DFT results

formula, symmetry, functional, remark, formation enthalpy [eV atom⁻¹]
Bi2 Cd1 K2 Sn1, "P3m1, No. 156", GGA-PBEsol, -, -0.21
ZnGa2SeS3, Cm, PET-OMat-S+D3(BJ) (machine-learned potential), -, -0.77
C1 Ge7 Si2 Sn2, "P1, No. 1", SevenNet-0 (machine-learned potential), -, 0.21
zinc metagermanate ilmenite, -, MACE-MPA-0 (machine-learned potential), -, -1.70
indium orthotantalate, "F-43m, No. 216", r2SCAN+D3(BJ)-ATM, -, -2.31
Ti3Ru4Pt, Pmmm, r²SCAN, -, -0.57
Al1 Sc1 Zr2, "P4mm, No. 99", LAK, doubtful: it includes the strain energy of another functional's geometry, -0.21
Se3 Sn2 Te1 Zn2, "Cm, No. 8", AM05, -, -0.34
Ba2 Ga1 Pt3, "Pmm2, No. 25", BEEF-vdW, -, -0.81
Al1 Mo1 Nb1 Ti1, "P4mm, No. 99", MACE-MPA-0 (machine-learned potential), -, -0.27
Hf1 S4 Sn1, "I-4, No. 82", LDA, doubtful: it relaxed to a cell whose proportions differ from the given one's by over 8%, -0.80
Ca1 Mn1 O6 Se1 Sr1, "I-4, No. 82", GGA-PBEsol, not the ground state, -1.98
H6 Na1 Rb2 Rh1, "P-3m1, No. 164", r²SCAN, -, -0.41
RbCu3O2, P-3m1, WC, doubtful: it includes the strain energy of another functional's geometry, -0.65
WRh3, Pm-3m, AM05, -, -0.24
Mo2Ni, I4/mcm, HSE, -, 0.23
Bi4 Ge1 Mg2 Si1, "I-4, No. 82", r2SCAN+rVV10, -, 0.10
Al6 Cu1 Ge2, "P-62m, No. 189", PET-OMAD-S (machine-learned potential), -, -0.01
N2 Te1 Zr2, "P6_3/mmc, No. 194", SevenNet-0 (machine-learned potential), -, -1.37
Ga4PAsSb2, Pmm2, LDA, doubtful: it includes the strain energy of another functional's geometry, -0.20
Al1 Cu1 Zn2, "Pmm2, No. 25", GGA-PBEsol, -, -0.05
TlInSe2O6F2, Pm, N12, doubtful: it includes the strain energy of another functional's geometry, -1.22
Al5NAs3Sb, Cm, LAK, doubtful: it includes the strain energy of another functional's geometry, -0.46
As1 O5 Ta1, "P4/n, No. 85", rMS-RPBEl, -, -1.82
lithium magnesium borate, "P-1, No. 2", LDA, -, -2.84
Cd1 Pb4 Se2 Te3, "C2/m, No. 12", PET-MAD-S 1.6 (machine-learned potential), -, -0.55
Ag1 Cd1 Cu1 S2 Se2 Sn1, "P1, No. 1", r2SCAN+D3(BJ), -, -0.47
trilithium tantalate, "C2/m, No. 12", WC, -, -2.60
Ta2Pd3RhAl2, I4mm, PET-OMAD-S (machine-learned potential), -, -0.65
At2 Cs2 Na2 O1, "I4/mmm, No. 139", GGA-PBEsol, -, -1.27
Ti2S4Br3Cl, P1, LDA, doubtful: it includes the strain energy of another functional's geometry, -1.29
S2 Se2 Ti1 Zr1, "P3m1, No. 156", r2SCAN+rVV10, -, -1.56